Simulation summary

We ran PBEsol on monoclinic AgBeN (P21/c, #14) and found that its bulk elastic modulus is 117 GPa. When Fe2Co3Ni3 (P-4m2) is calculated with PET-OMat-S (machine-learned potential), the bulk elastic modulus is 175 GPa.